With PBE, we obtain for a (11-20)-oriented surface of Hg2CdS3 [P3m1] (8.5 Å thick film) an EA of 4.7 eV. With r2SCAN, we obtain for the (11-20) surface of CaCd2P2 [P-3m1] (4.3 Å film) an EA of 3.4 eV. Calculations on a (001)-oriented surface of γ-TaNO (6.4 Å thick film) with rev-vdW-DF2 yield an EA of 4.3 eV. With HSE06@PBE, we obtain for a (010)-oriented surface of ordered In0.75Ga0.25P0.5As0.5 [Cm] (8.3 Å thick film) an EA of 3.7 eV. Calculations on a (010)-oriented surface of ordered LiGa0.5Al0.5O2 [C2/m] (5.7 Å thick film) with r²SCAN+rVV10 yield an EA of 2.8 eV. With HSE06@PBE, we obtain for a sheet of 2H-CdI2 [P-3m1] (4 layers) an EA of 3.6 eV. Calculations on a 2D sheet of ordered GaTe0.5Se0.5 [R3m] (3 monolayers) with r²SCAN+D3(BJ) (remark: doubtful) yield an EA of 4.8 eV. Calculations on the (010) surface of GeSc2SeTe3 [Imm2] (8.7 Å film) with HSE06 yield an EA of 3.9 eV.